Computed values

Within RPBE//rev-vdW-DF2, the elementary step MoO$_2$Br$_2$* → MoOBr$_2$* + O* on B-covered Mo(321) with 16.2 preadsorbed B atoms per nm² (surface cell area 1.11 nm²) (remark: it may split as it lands; the barrier may be too high, as the path starts above the reactants' lowest state; the surface itself rearranges; the layer rearranges into a higher form than its reference, and a lower one may exist; the search may have missed a lower arrangement of the layer; a lower path, on which other bonds change too, may exist; further bonds break past the saddle) is found to have an activation energy from the adsorbed reactant of 1.42 eV. Within r²SCAN on r²SCAN+rVV10 geometries, a surface Si atom (bonded to O and 2 C, and to N of the adsorbate; 1.5 Å below the adsorbate-free surface's top heavy atom) beside reacted NH (turned into CH4N (with CH3 from the slab, on Si)) on α-cristobalite SiO2(101) with 2.4 OSiMe3 and 2.4 OH per nm² (coverage 0.61 per nm²) (remark: one of several forms of this termination; other products may be lower) is found to have a Bader effective charge of silicon in the ground state of 2.98 e and a QTAIM charge of Si in the presence of the core hole, including the hole's charge of 2.48 e. A substrate-free layer, 0.7 nm thick, parallel to the (001) plane of platinum silicide Pt$_2$Si in No. 139 (conduction along [010] at 300 K, 5 layers of atoms, each face ending in silicon) was studied in PBEsol on rescaled r²SCAN geometries (remark: not checked against measurements), where its G$_{ball}$/W equals 5.82 G₀/nm, its ballistic conductance per unit area equals 0.651 ×10¹⁵ S/m², its conductance per unit cross section relative to bulk in the ballistic limit equals 1.30 and its conductivity relative to bulk at the same constant relaxation time equals 0.768. Within DD-RSH-CAM, the $\mathrm{Rh_{Al}}$ defect in gallium aluminum antimonide GaAlSb$_2$ in No. 115 (alloy with an ordered atomic arrangement) is found to have a nearest-neighbor Rh-Sb distance (charge state +1) of 2.54 angstrom, a displacement of Rh from the lattice site in charge state +1 of 0.01 angstrom, a nearest-neighbor Rh-Sb distance (charge state 0) of 2.53 angstrom, a displacement of Rh from the lattice site in charge state 0 of 0.28 angstrom, a nearest-neighbor Rh-Sb distance (charge state -1) of 2.59 angstrom and a displacement of Rh from the lattice site in charge state -1 of 0.04 angstrom. An O atom (neighbours Ga at 1.85 Å (which has 4 O), Ga at 1.90 Å (4 O), Zn at 1.92 Å (4 O); 2.28 Å from the defect) at an O vacancy (charge 0; the missing O was bonded to 1 In, 1 Ga and 2 Zn; nearest metals In at 1.5 Å, Zn at 1.8 Å, Ga at 2.0 Å, Zn at 2.5 Å and Ga at 3.6 Å) in In-Ga-Zn oxide (amorphous, 1:3:2 metal atomic ratio) (smeared by 1 eV, energy axis anchored to the peak position measured for ZnO) was studied in r²SCAN with a full core hole (remark: such values missed their lab check; a learned potential made the glass), where its oxygen K-edge XAS onset (0.25 Mb cross-section threshold) equals 532.31 eV, its center of gravity of the O K-edge absorption from 528 to 548 eV equals 538.63 eV, its energy position of peak 1 of 2 in the O K-edge X-ray absorption near-edge structure equals 534.3 eV and its absorption peak position E$_{peak}$ at the O K edge (peak 2 of 2) equals 541.7 eV. Within PBE0-D3(BJ)//ωB97X-D3(BJ), the gas-phase protolysis Rh(CH2CHCH2)3 + CH3C(O)OH → Rh(CH2CHCH2)2(CH3C(O)O) + CH3CHCH2 (remark: the same calculation in ωB97M-V missed its lab check on transition metals' reaction enthalpies) is found to have a 298 K reaction enthalpy of -32.0 kJ/mol. An ordered monolayer of the phosphonic acid C6H6F9O3P (R-PO(OH)2 → RPO3H* + H*, R = 1H,1H,2H,2H-perfluorohexyl, H* on a surface anion) on bare SnO$_2$(110) in the rutile structure was studied in BEEF-vdW on rev-vdW-DF2 geometries (remark: this kind of calculation missed its lab check; sensitive to the slab's thickness; at one density or more, a proton has passed between the heads, so the equation gives their average form; at one density or more, protons moved, so the layer isn't quite the equation's product), where its SAM packing density with the lowest energy per adsorbate (1.86 vs 2.33 vs 3.11) equals 1.86 molecules/nm². the pre-reaction complex of the gas-phase ligand exchange TaH$_3$I$_2$ + AlH$_3$ → TaH$_4$I + AlH$_2$I (S = 0) was studied in PBE0-D3(BJ)//ωB97X-D3(BJ) (remark: not checked against measurements), where its relative enthalpy ΔH at 298 K (isolated reactants taken as zero) equals -198.1 kJ/mol. Within GGA-PBEsol, the band of the Si-O stretch of OH bonded to Si (mixed with the motion of the slab's own bonds; bend of OH bonded to Si; 7 modes per cell) at the reacting site after the step O-H* + MoO2Cl2 → O-MoO2Cl* + HCl on 4H-SiC(0001) surface with each topmost Si atom terminated by one OH group (cell area 1.0 nm²) (remark: an idealized termination; the product may have lower forms) is found to have an intensity-weighted band center in the harmonic approximation of 863 1/cm. Within r²SCAN with HSE06 band edges, interstitial Mn in alpha-Ga2O3 in R-3c (in the growth that favours it most, with chemical potentials relative to the elements of -0.98 eV for Mn) (remark: a lower state may be missing; not checked against measurements) is found to have a defect formation energy at the valence band maximum (q = +2) of -3.24 eV and a defect formation energy at the valence band maximum (q = +1) of 1.02 eV. Within r²SCAN+rVV10, zinc-doped Hf$_{0.5}$Zr$_{0.5}$O$_2$ in the polar Pca2_1 phase, Zn on 3.12% of cation sites with compensating V_O on 1.56% of O sites ((001) film, -2% biaxial strain, Zr$_{16}$Hf$_{15}$ZnO$_{63}$ SQS cell, homogeneous polarization switching via the tetragonal phase) (remark: this method missed its lab check; real films switch at far lower fields) is found to have an ideal coercive field from the steepest point of the switching energy profile, forward of 12.2 MV/cm and an intrinsic coercive field for backward switching, from the steepest slope of the energy path of 10.3 MV/cm. Within GGA-PBEsol, a nearest-neighbor $\mathrm{S_{Ge}}$–$\mathrm{P_{Ge}}$ pair in Ge-I (exp. lattice, q = +1, C3v) is found to have a P–Ge separation averaged over 3 neighbours of the defect's phosphorus atom (64-site supercell, single-k-point sampling) of 2.351 angstrom and a S–Ge separation averaged over 3 neighbours of the defect's sulfur atom (64-site supercell, single-k-point sampling) of 2.393 angstrom. Within RPBE on r²SCAN geometries, the recoil ejection of F from the surface of initially bare α-Al2O3(0001), then modified (O replaced by 2 F: 2.9 per nm²) (kick along the outward normal to the F atom, which has 2 F-Al bonds to the surface and lies 0.32 Å below the highest atom, 1.37 nm² cell at 0 K) (remark: not checked against measurements) is found to have an energy required to fully detach neutral F without re-optimisation of any atomic positions of 7.20 eV. A C atom (bonded to 3 H and N; one of 4 alike) of intact adsorbed W(NtBu)2(NMe2)2 on clean (111) surface of copper (coverage 0.67 × 10¹⁴ cm⁻²) was studied in RPBE ΔSCF on r²SCAN+rVV10 geometries (remark: its lab check passed, but had no case like this), where its C 1s BE (vs. E$_F$, one-point calibration to experiment) equals 285.47 eV. Within PBE0-D3(BJ)//ωB97X-D3(BJ), gaseous NiMe2(cod) (name: (1,5-cyclooctadiene)dimethylnickel) (remark: not checked against measurements) is found to have an IE_ad (rearranged cation structure) of 4.92 eV and a vertical detachment energy of the anion of 1.90 eV. The $\mathrm{Cr_{Si}}$ defect in Si$_2$N$_2$O in No. 36 (spin magnetic moments of 2 and 3 μB in charge states 0 and -1, respectively) was studied in r²SCAN (remark: from an extrapolated curve; such barriers missed their lab check, and real ones can be far lower), where its classical thermal barrier for electron capture from the 1D configuration-coordinate model, starting charge state 0 equals 0.61 eV and its hole capture barrier E$_b$ (classical, CCD, initial charge state q = -1) equals 1.07 eV.